Computed values

N12 gives Cu2SiSe2S (Cmc21) (remark: doubtful: it includes the strain energy of another functional's geometry) a mixing energy relative to Cu$_{2}$SiS$_{3}$ and Cu$_{2}$SiSe$_{3}$ in the Cmc21 structure of 17 meV per atom.